Calculations on the protonolysis reaction SiHCl3(g) + PH3(g) → PH2SiCl3(g) + H2(g) with ωB97M-V//ωB97X-D3(BJ) (remark: this method missed its lab check on activation energies) yield a singlet TS enthalpy relative to isolated reactants (T = 298 K) of 239.4 kJ mol⁻¹. Calculations on the protonolysis reaction SiF4(g) + (CH3)2NNH2(g) → SiF3NHN(CH3)2(g) + HF(g) with CCSD(T)//ωB97X-D3(BJ) (remark: the same calculation in ωB97M-V missed its lab check on activation energies) yield a singlet TS enthalpy relative to isolated reactants (T = 298 K) of 113.9 kJ mol⁻¹. Calculations on the gas-phase oxidative addition WCp2 + SiH2Cl2 → W(SiH2Cl)Cp2Cl with r2SCAN-D4//ωB97X-D3(BJ) (remark: the same calculation in ωB97M-V missed its lab check on activation energies; strong spin-orbit coupling is left out) yield an activation enthalpy ΔH‡ at 298 K for the triplet pathway from isolated reactants of -3.6 kJ mol⁻¹. With ωB97M-V//ωB97X-D3(BJ), we obtain for the gas-phase silylation reaction MoOCl3 + SiH2Cl2 → MoO(SiHCl2)Cl2 + HCl (remark: not checked against measurements) a doublet TS enthalpy relative to isolated reactants (T = 298 K) of 112.9 kJ mol⁻¹. With PW6B95-D3(BJ)//ωB97X-D3(BJ), we obtain for the gas-phase ligand exchange Mo((CH3)3CN)2(N(CH3)2)2 + SiH(CH3)3 → MoH((CH3)3CN)2(N(CH3)2) + Si(CH3)3(N(CH3)2) (remark: not checked against measurements) a singlet TS enthalpy relative to isolated reactants (T = 298 K) of 52.8 kJ mol⁻¹. Calculations on the gas-phase silylation Co(EtCp)2 + SiH4 → Co(EtCp)(SiH3) + EtCpH (EtCpH: 1-ethylcyclopentadiene) with PW6B95-D3(BJ)//ωB97X-D3(BJ) (remark: not checked against measurements) yield an enthalpic barrier on the quartet potential energy surface at 298 K with respect to infinitely separated reactants of 168.3 kJ mol⁻¹. With ωB97M-V//ωB97X-D3(BJ), we obtain for the ligand redistribution WH3Cl3(g) + SiH4(g) → WH4Cl2(g) + SiH3Cl(g) (remark: not checked against measurements) a singlet TS enthalpy relative to isolated reactants (T = 298 K) of 62.0 kJ mol⁻¹. With PBE0-D3(BJ)//ωB97X-D3(BJ), we obtain for the gas-phase reaction of Ir(hfac)(CO)2 with NH3 to give IrH(hfac)(NH2)(CO)2 (hfac: hexafluoroacetylacetonate) (remark: the same calculation in ωB97M-V missed its lab check on activation energies) a singlet TS enthalpy relative to isolated reactants (T = 298 K) of 133.5 kJ mol⁻¹.